According to r2SCAN+rVV10, interstitial N in 2H-MoSe2 (P63/mmc) has a d_NN(N–Se) at q = 0 of 1.88 Å and a d_NN(N–Se) at q = -1 of 1.87 Å.